Computed values

Crystal	Space group	Case	Theory	Result
BaTiO₃	P2₁/m, no. 11	(001) surface plane, 6.3 Å film	DFT-HSE06	mean distance to the nearest neighbour 1.975 Å; distance between the film's outermost nuclei 4.137 Å; shortest distance between two atoms 1.715 Å
ZrNb2Mo	P4/mmm	(110) surface, 9.1 Å film	DFT-r2SCAN	mean distance to the nearest neighbour 2.719 Å; distance between the film's outermost nuclei 6.833 Å; shortest distance between two atoms 2.624 Å
Ti₃MoC₃	Cmcm, no. 63	(001) surface plane, 6.4 Å film	DFT-r2SCAN	mean distance to the nearest neighbour 2.085 Å; distance between the film's outermost nuclei 4.510 Å; shortest distance between two atoms 2.053 Å
Ir₄Ni₅	I4/mmm, no. 139	(110) surface plane, 16.5 Å film	DFT-r2SCAN	mean distance to the nearest neighbour 2.549 Å; distance between the film's outermost nuclei 14.57 Å; shortest distance between two atoms 2.510 Å
Ca₃WN₃	P6₃/m, no. 176	(0001) surface plane, 12.5 Å film	DFT-PBEsol	mean distance to the nearest neighbour 2.073 Å; distance between the film's outermost nuclei 10.25 Å; shortest distance between two atoms 1.854 Å
CdZn₄Se₂Te₃	R3m, no. 160	(11-20) surface plane, 4.2 Å film	DFT-HSE06	mean distance to the nearest neighbour 2.505 Å; distance between the film's outermost nuclei 3.067 Å; shortest distance between two atoms 2.383 Å
InCrS₃	Cmc2₁, no. 36	two-dimensional crystal, 2 layers	r²SCAN+rVV10	mean distance to the nearest neighbour 2.429 Å; height between the outermost atoms 15.53 Å; mean spacing of the layers 8.939 Å
PdAu4Ag4	I4/mmm	(001) surface, 8.0 Å film	DFT-r2SCAN	mean distance to the nearest neighbour 2.831 Å; distance between the film's outermost nuclei 6.146 Å; shortest distance between two atoms 2.775 Å
Rb2AgCl7	C2/m	(010) surface, 13.7 Å film	DFT-HSE06	mean distance to the nearest neighbour 2.504 Å; distance between the film's outermost nuclei 13.72 Å; shortest distance between two atoms 2.279 Å
KCuFCl₂	I4/mcm, no. 140	(100) surface plane, 3.5 Å film	DFT-r2SCAN	mean distance to the nearest neighbour 2.258 Å; distance between the film's outermost nuclei 2.742 Å; shortest distance between two atoms 1.940 Å
MgY3N	R-3c	(10-10) surface, 3.9 Å film	DFT-r2SCAN	mean distance to the nearest neighbour 2.388 Å; distance between the film's outermost nuclei 3.563 Å; shortest distance between two atoms 2.109 Å
Mg₂HfO₄	C2/m, no. 12	(100) surface plane, 21.1 Å film	DFT-HSE06	mean distance to the nearest neighbour 1.964 Å; distance between the film's outermost nuclei 19.14 Å; shortest distance between two atoms 1.899 Å
La₅NS₄	R-3m, no. 166	(100) surface plane, 13.6 Å film	DFT-r2SCAN	mean distance to the nearest neighbour 2.755 Å; distance between the film's outermost nuclei 13.34 Å; shortest distance between two atoms 2.399 Å
Fe2Co3Ge	P-3m1	(10-10) surface, 3.4 Å film	DFT-PBEsol	mean distance to the nearest neighbour 2.260 Å; distance between the film's outermost nuclei 2.270 Å; shortest distance between two atoms 2.179 Å
CrIr₄	I4/m, no. 87	(001) surface plane, 5.7 Å film	DFT-r2SCAN	mean distance to the nearest neighbour 2.617 Å; distance between the film's outermost nuclei 3.890 Å; shortest distance between two atoms 2.592 Å
Ti₄SnC₂Se	P-6m2, no. 187	(11-20) surface plane, 8.0 Å film	DFT-r2SCAN	mean distance to the nearest neighbour 2.228 Å; distance between the film's outermost nuclei 7.635 Å; shortest distance between two atoms 2.034 Å